Simulation summary

crystal, space group, theory, mean Bader charge (Sc) [e], mean Bader charge (Zn) [e], mean Bader charge (In) [e]
Sc2Zn3In3, Pm, r2SCAN meta-GGA, 1.41, -0.41, -0.53